Simulation summary

Cd3ZnS4 (P3m1), Ga substituting for Zn (site 1 of 2), 1 in 6; HSE06; calculated E_LUMO − E_HOMO: 0.000 eV
CsSiP2O7F (P21), Ge substituting for P (site 2 of 2), 1 in 8; DD-RSH-CAM; calculated E_LUMO − E_HOMO: 6.552 eV; net spin magnetic moment per cell: 1 Bohr magnetons; maximum site-projected spin moment: 0.829 Bohr magnetons
TaNb₅As₂P₄ (P1), neutral Ta vacancy defect, 48 atoms per supercell; PBEsol; calculated E_LUMO − E_HOMO: 0.000 eV
stannite Cu2CdGeSe4 (I-42m); HISS; calculated E_LUMO − E_HOMO: 1.467 eV
yttrium scandium arsenide Y₅Sc₃As₈ (R-3m); MN12-SX; calculated E_LUMO − E_HOMO: 0.199 eV
cadmium tin selenide Cd₉SnSe₈ (Cm), closely spaced dopants; PBEsol; calculated E_LUMO − E_HOMO: 0.160 eV
rhombohedral arsenic, substitutional Pb impurity, biaxial ε_∥ = +2.4% on (0001), 12.5% Pb; WC; calculated E_LUMO − E_HOMO: 0.000 eV
CdZnO2 (Cmmm); vdW-DF-C09; calculated E_LUMO − E_HOMO: 0.113 eV
zirconium palladium silicide ZrPdSi (Pnma), Pd-site Li, 1 out of 8; HSE06; calculated E_LUMO − E_HOMO: 0.000 eV
H₂InAsO₅ (P-1), In-site Cd, 1 out of 4; HSE06; calculated E_LUMO − E_HOMO: 2.315 eV; net spin magnetic moment per cell: 1 Bohr magnetons; maximum site-projected spin moment: 0.484 Bohr magnetons
2H-barium nickelate (P6₃/mmc), Ni-site Be, 1 out of 6; CAM-B3LYP; calculated E_LUMO − E_HOMO: 5.028 eV; net spin magnetic moment per cell: 2 Bohr magnetons; maximum site-projected spin moment: 0.707 Bohr magnetons
MgV4S8 (F-43m); optPBE-vdW; calculated E_LUMO − E_HOMO: 0.086 eV